Calculated properties

LuNaO2 (I4_1/amd, tetragonal) by HSE06 -> calculated energy band gap 5.7 eV
PtCoNb6 (Pm-3, cubic) by LDA -> N(E) within ~0.2 eV of EF 1.092 states/eV per atom, spin polarization P close to the Fermi level 6.13 %, highest spin moment of any atom 0.348 Bohr magnetons
Ru2Te (P6_3/mmc, hexagonal) by MS2 (remark: doubtful: it includes the strain energy of another functional's geometry) -> enthalpy of formation 0.3 eV per atom
Sb2O3 (P63mc), at 12 GPa by HSE06 -> calculated min. direct gap 1.456 eV, median energy of optical excitations 5.802 eV; vs lab value: Sb2O3 (orthorhombic, Pccn) at ambient pressure: optical gap = 3.3 eV
W2TiTa2C5 (R3m) by PBEsol -> density 13.29 g/cc, average nearest-neighbor distance 2.181 angstrom, lattice parameter along the a axis 3.093 angstrom, unit cell dimension c 37.91 angstrom, W-site bond length averaged over the 6 nearest neighbours 2.179 angstrom
Fe6Mn (C2/m, monoclinic), +1% [010] uniaxial strain by MEAM (force field) (remark: not the ground state) -> E_strain 0.444 meV/atom, longitudinal stress in uniaxial tension (+) or compression (−) 1.205 GPa
PtTiTe4 (P2/m, monoclinic) by rev-vdW-DF2 -> enthalpy of formation -0.4 eV per atom
Cu3AgPt2 (P4/mmm, tetragonal) by HSE06 -> calculated energy band gap 0.0 eV
C8H6Te2 (P2_1/c, monoclinic) by HSE06+D3 -> V/N 14 Å^3/atom
CuSF (C2/m) by RPA@r2SCAN -> enthalpy of formation -0.7 eV per atom
BiZnMg3CsAs2 (Pmm2, orthorhombic) by PET-OMat-S (machine-learned potential) -> GH 12.52 GPa, VRH-averaged elastic modulus E 31.48 GPa, ν (Hill average) 0.257, isotropic aggregate VP 2.927 km s⁻¹, speed of sound (shear waves, polycrystal) 1.673 km s⁻¹, Debye temperature (elastic) 179.7 K
InCuTe2 (Pmn2_1, orthorhombic) by B1WC (remark: doubtful: it includes the strain energy of another functional's geometry) -> total energy with respect to the I-42d structure 54.14 meV/atom